Simulation summary

Task: estimate the HISS result for W on Zn's site with added H near the interface of amorphous Al2O3 on amorphous InGaZn4O7 (0.0 Å into the amorphous Al2O3 from interface 1) (remark: one site in one model; the passivant doesn't stay bonded at the defect; its depth differs with its charge; not checked against measurements).
Answer: reaction energy of passivation with H2 as the atomic reservoir, E_F at midgap of amorphous InGaZn4O7 (negative if exothermic) -1.04 eV